When B2 Cu2 O6 Sr1 in I4/mcm is calculated with r²SCAN and HSE06 (remark: has imaginary modes), the electronic permittivity is 3.03, the refractive index is 1.74, the birefringence is 0.245, the reflectance below the gap is 0.073, the electronic polarisability is 13.0 Å³ per formula unit and the highest polar longitudinal frequency is 1429 cm-1.
When O6 Sr1 Te1 V1 in P-31c is calculated with r²SCAN and HSE06, the highest polar longitudinal frequency is 729 cm-1.
We ran r²SCAN+rVV10 on P1 Sb1 Sr2 Zn1 in P21/m (T = 600 K) and found that its cubic forces at classical thermal displacements percent of harmonic is 29, its four phonon percent of heat carrying phonons scattering is 18 and its tunnelling percent of conductivity is 13.
When B2 O6 Sr1 Ti1 in R-3 (T = 600 K) is calculated with r2SCAN, the frequency below which heat is carried (50%) is 72 cm-1 and the frequency below which heat is carried (90%) is 342 cm-1.
We ran r²SCAN+rVV10 on Pb1 Se3 in P21/m and found that its vibrational free energy (50 K) is 18 meV/atom, its vibrational free energy (100 K) is 9 meV/atom, its vibrational free energy (200 K) is -24 meV/atom, its vibrational free energy (298 K) is -69 meV/atom, its vibrational free energy (600 K) is -249 meV/atom and its vibrational free energy (1000 K) is -548 meV/atom.
When CaYAl3O7 in P21 is calculated with r2SCAN, the powder d is 0.27 pm/V, the largest d with pump and harmonic polarised alike is 0.39 pm/V and the Miller ratio is 0.030 pm/V.
We ran r2SCAN on O4 Tl3 V1 in Imm2 and found that its highest phonon frequency is 845 cm-1, its highest longitudinal phonon frequency at gamma is 845 cm-1, its mean phonon frequency is 248 cm-1, its Debye temperature of the mean phonon frequency is 477 K, its widest phonon gap is 350 cm-1 and its zero point energy is 46.2 meV/atom.
When C4H12O14P2Zn in P-1 is calculated with r²SCAN+rVV10 (remark: without LO-TO splitting), the highest zone-center phonon frequency is 3586 cm⁻¹.
We ran r²SCAN+rVV10 on Ag1 Cs1 P1 Se3 in P21/c and found that its rms displacement at 298 K (Cs, a) is 0.200 Å, its rms displacement at 298 K (Cs, b) is 0.166 Å, its rms displacement at 298 K (Cs, c) is 0.179 Å, its rms displacement at 298 K (Ag, a) is 0.146 Å, its rms displacement at 298 K (Ag, b) is 0.233 Å and its rms displacement at 298 K (Ag, c) is 0.161 Å.
When B1 O3 Rh1 in R-3c is calculated with r2SCAN, the isochoric specific heat at 298 K is 0.453 J/(g K).
When electrons in half-Heusler ScPdBi in F-43m is calculated with r²SCAN + SOC (remark: The undoped crystal's own electrons and holes change the coefficient by 10 μV/K or more up to 10¹⁹ per cm³ at 300 K, up to 10²⁰ at 600 K and up to 10²⁰ at 900 K, and the second set's often at heavier doping and lower temperature too. Those values, of which some even have their sign reversed, hang on the gap, and on giving electrons and holes the same relaxation time. HSE06 gives these bands a gap of 0.24 eV), the highest power factor over relaxation time (300 K) is 21 ×10¹⁰ W/(m K² s), the highest power factor over relaxation time (600 K) is 54 ×10¹⁰ W/(m K² s) and the highest power factor over relaxation time (900 K) is 87 ×10¹⁰ W/(m K² s).
We ran r²SCAN+rVV10 and r²SCAN on As2 Se5 in Fdd2 and found that its strongest Raman line is 266 cm-1, its strongest Raman line percent of area is 25, its strongest Raman line efficiency is 3700 ×10⁻⁹ per cm per sr, its total Raman efficiency is 15000 ×10⁻⁹ per cm per sr and its mean electronic permittivity is 6.38.
We ran r2SCAN on Ba1 Ge7 P12 in R-3 and found that its rms displacement along one axis at 298 K (Ba) is 0.147 Å, its rms displacement along one axis at 298 K (Ge) is 0.086 Å and its rms displacement along one axis at 298 K (P) is 0.089 Å.
When Ca4 S1 Sb2 in I-42d is calculated with r²SCAN+rVV10 and r²SCAN, the electron Frohlich coupling is 1.78, the electron polaron binding is 41 meV, the electron polaron mass is 0.94 m_e, the hole Frohlich coupling is 1.46, the hole polaron binding is 32 meV and the hole polaron mass is 0.61 m_e.
We ran r²SCAN+rVV10 on In1 S1 Sb1 in C2/m (T = 300 K) and found that its lattice thermal conductivity (a) is 1.7 W/(m K), its lattice thermal conductivity (b) is 9.8 W/(m K) and its lattice thermal conductivity (c) is 2.8 W/(m K).
We ran r²SCAN+rVV10 on As2Te2Se in R-3m and found that its percent change of axes for 1 percent of volume (a) is 0.14 and its percent change of axes for 1 percent of volume (c) is 0.73.